Computed values

Crystal & Symmetry & Case & Functional & Remark & Result \\
\hline
(0001) NaBS$_2$ surface & R-3c, rhombohedral & outermost layer NaBS$_2$, subsurface NaBS$_2$, from the bulk band edges & hybrid DFT (HSE06) & - & electron affinity 2.38 eV \\
SrCaZnSbAs & Cmc21 & (010) surface, ending in Sr over As, from the bulk band edges & hybrid DFT (HSE06) & - & electron affinity 0.97 eV \\
NaNiF3 & Pnma & (001) surface, ending in 2 F over F, from the bulk band edges & r²SCAN+U & - & ionization energy 7.49 eV \\
rock-salt BaO & Fm-3m & S on O's site & DD-RSH-CAM & - & transition level above valence band (+2/0) 1.33 eV; transition level below conduction band (+2/0) 3.26 eV \\
IrPTe & Pbca, orthorhombic & $\mathrm{Vac_{P}}$ center, at the allowed chemical potentials that minimize its formation energy & r²SCAN with HSE06 band edges & further charges may be stable & formation energy with Fermi level in mid gap 1.70 eV \\
(001) MgCdGe$_2$P$_4$ surface & I-4, tetragonal & outermost layer a half layer of CdGe, subsurface 2 P, from the bulk band edges & hybrid DFT (HSE06) & - & ionization energy 5.07 eV \\
AcCl3 & P63/m & interstitial Cu & hybrid DFT (HSE06) & further charges may be stable & transition level above valence band (+2/+1) 1.14 eV; transition level below conduction band (+2/+1) 5.23 eV; transition level above valence band (+1/-1) 5.57 eV; transition level below conduction band (+1/-1) 0.80 eV \\
(110) Dy$_2$Au$_2$In surface & P4/mbm, tetragonal & outermost layer Dy, subsurface Au & DFT (r2SCAN) & - & work function 3.33 eV \\